With HSE06, we obtain for monoclinic F3Sr (P21/m) a largest unsigned sphere-projected magnetic moment among fluorine sites of 0.49 μB. With HSE06, we obtain for cubic GaNb4Se4Te4 (F-43m) a largest unsigned sphere-projected magnetic moment among niobium sites of 0.27 μB. Calculations on SrMoF5 (C2/c) with HSE06 yield a largest unsigned sphere-projected magnetic moment among molybdenum sites of 1.70 μB. With HSE06, we obtain for GaMoF6 (R-3) a largest unsigned sphere-projected magnetic moment among molybdenum sites of 1.78 μB.